DFT results

When a (010) slab of calcium thioaluminate (CaAl2S4) in No. 62 is calculated with r²SCAN, the surface energy γ is 0.61 J/m2.

When Cu2FeS3 in No. 9 is calculated with r²SCAN, the formation energy per atom is -0.44 eV atom⁻¹.

We ran GGA-PBEsol on Pd5RhTe4 in No. 5 and found that its G is 34 GPa and its E-modulus is 93 GPa.

We ran GW (G₀W₀@r2SCAN) on HgSb2O6 in No. 162 (start: r²SCAN) and found that its computed band-gap energy is 2.53 eV.

When CuTi3S6 in R3m is calculated with r²SCAN, the mass density is 3.56 g/cm3, the decomposition energy (negative if stable) is 81 meV per atom, the crystal binding energy relative to isolated atoms is 4.89 eV atom⁻¹ and the total density of states (TDOS) at EF is 0.31 per eV per atom.

When Zr6Au3C4 in No. 194 is calculated with r²SCAN, the mean atomic volume is 16.0 Å³ per atom.

When the (100) surface of antiperovskite La3InO in Pm-3m is calculated with r2SCAN+rVV10, the surface energy γ is 1.07 J/m2.

We ran r²SCAN on Pd9Te4 in P21/c and found that its net magnetic moment μ is 0.00 μB per atom.